Computed values

The (010) surface of RhCo4Pt3 (space group C2/m) (4.0 Å film) was studied in r2SCAN meta-GGA, where its net magnetic moment μ equals 1.40 μ_B/atom.

A neutral Fe-on-Rh antisite defect (site 2 of 5) in VFeRh$_{14}$ (space group #123) (32-atom host supercell) was studied in r2SCAN meta-GGA, where its average outward breathing displacement of the defect's nearest neighbours equals -0.005 Å and its maximum change in position of a host atom equals 0.011 Å.

Within HSE06 hybrid DFT, a (111) slab of Ti$_{6}$Al$_{2}$C (space group #225) (d$_{slab}$ = 18.9 Å) (remark: doubtful) is found to have a WF of 4.23 eV.

A sheet of Ti3Se2 (space group I4/mmm) (2 layers) was studied in r²SCAN+D3(BJ), where its average nearest-neighbor distance ⟨d$_{NN}$⟩ equals 2.593 Å, its thickness t measured between outermost atomic centres equals 13.44 Å and its mean layer spacing equals 8.149 Å.

Within AK13, magnesium tetraboride (MgB$_{4}$) (space group #62) is found to have a calculated largest spacing between adjacent energy levels near the Fermi level of 0.614 eV and a calculated HOMO-LUMO energy gap ΔE$_{HL}$ of 0.614 eV.

Within DFT-LDA, a (10-10) slab of Al$_{3}$As$_{2}$Sb (space group #186) (d$_{slab}$ = 3.6 Å) (remark: doubtful: it includes the strain energy of another functional's geometry) is found to have a surface energy σ of 0.62 J/m^2.

Substitutional Al on the Pt site in SnPtSe$_{4}$ (space group #164) (Al doping level: 25%) was studied in rVV10, where its electronic DOS in a window of about ±0.4 eV centered on the Fermi energy equals 0.319 states/eV per atom.

Measurements on Al0.5In0.5N (alloy, wurtzite, P63mc) find an optical gap of 2.56 eV (film, sputtered on sapphire, degenerate n-type 10^20-10^21 cm-3, Burstein-Moss shifted). Within DD-PBE0, substitutional C on the N site (site 3 of 8) in InAlN$_{2}$ (space group #6) (1 out of 16) (remark: doubtful) is found to have a calculated largest spacing between adjacent energy levels near the Fermi level of 1.082 eV.

A neutral Al monovacancy (next to 8 Rh) in Rh$_{3}$CuAl$_{4}$ (space group #47) (32-atom host supercell) was studied in r2SCAN meta-GGA, where its average outward breathing displacement of the defect's nearest neighbours equals 0.027 Å and its maximum change in position of a host atom equals 0.071 Å.

The (010) surface of RuNi5 (space group Pmmn) (11.2 Å film) was studied in DFT (PBEsol), where its electronic DOS in a window of about ±0.2 eV centered on the Fermi energy equals 1.746 states/eV per atom, its electron spin polarization in an energy window around E$_{F}$ equals -9.55 % and its highest spin magnetic moment among all atomic sites equals 0.486 μB.

Substitutional O on the F site (site 2 of 3) in FrY$_{2}$F$_{7}$ (space group #65) (1 out of 21) was studied in r²SCAN+D3(BJ), where its substitutional energy equals 4.09 eV.

When undoped Sb2S3 (stibnite, Pnma) is measured, the band gap is 1.72 eV. Within rVV10, substitutional Cr on the Sb site (3-fold site) in stibnite antimony trisulfide (1 out of 16) is found to have a calculated largest spacing between adjacent energy levels near the Fermi level of 0.902 eV and a calculated HOMO-LUMO energy gap ΔE$_{HL}$ of 0.902 eV.